{"formula": "HgBe₃S₂Te₂", "sg": "P3m1", "xc": "DFT-PBEsol", "mean atomic volume [Å³ per atom]": 20.9}